Computed values

* the reaction CH3CH2C(O)CHCHCHCHCH* → CH3CH2C(O)CHCHCCHCH* + H* on Mo(110): harmonic transition-state theory on optB88-vdW//rev-vdW-DF2 (remark: the same calculation in rev-vdW-DF2 missed its lab check on barriers) log10 of the forward rate constant in s⁻¹ (200 °C) 9.9, log10 of the forward rate constant in s⁻¹ (300 °C) 10.5, log10 of the forward rate constant in s⁻¹ (400 °C) 11.0, log10 of the backward rate constant in s⁻¹ (300 °C, per site at unit coverages) 5.4
* reaction Ru(tmm)* → Ru(CH2C(CH)CH2)* + H* on Ru(10-15), tmm: trimethylenemethane: harmonic transition-state theory on r2SCAN+rVV10//rev-vdW-DF2 (remark: the same calculation in rev-vdW-DF2 missed its lab check on barriers) log10 of the forward rate constant in s⁻¹ (200 °C) 7.5, log10 of the forward rate constant in s⁻¹ (300 °C) 8.4, log10 of the forward rate constant in s⁻¹ (400 °C) 9.0, log10 of the backward rate constant in s⁻¹ (300 °C, per site at unit coverages) 5.7